Simulation summary

HSE06 predicts that monoclinic LuBiO₄ (P2₁/c) (uniaxial strain ε = -0.5% along [001]) has a distance from bismuth to the furthest atom in its first coordination sphere of 2.116 Å.